First-principles data

## (101)-oriented alpha-cristobalite SiO2 with a silanol number of 4.9 OH/nm2 (all single silanols), reaction O-Ge(OMe)3* + H2O → O-Ge(OH)(OMe)2* + MeOH (co-reactant's ligand exchange; following O-H* + Ge(OMe)4 → O-Ge(OMe)3* + MeOH; the grafted Ge is bonded to one O of the surface), 1.63 nm² supercell
transition-state theory on HSE06-D3(BJ)//r²SCAN+rVV10 with a CCSD(T) cluster correction results
remark: r2SCAN+rVV10 missed its lab check on barriers; a higher saddle may lie on the way; this method's largest rise lies between other states
lg(r/s⁻¹) per vacant site for reaction from the gas phase at 100 °C and 1 Torr: -1.4
lg(r/s⁻¹) per vacant site for reaction from the gas phase at 200 °C and 1 Torr: -0.7
lg(r/s⁻¹) per vacant site for reaction from the gas phase at 300 °C and 1 Torr: -0.2
lg(r/s⁻¹) per vacant site for reaction from the gas phase at 400 °C and 1 Torr: 0.2
base-10 logarithm of the forward reaction rate constant (s⁻¹) from the adsorbed complex at 100 °C: 0.4
base-10 logarithm of the forward reaction rate constant (s⁻¹) from the adsorbed complex at 200 °C: 3.0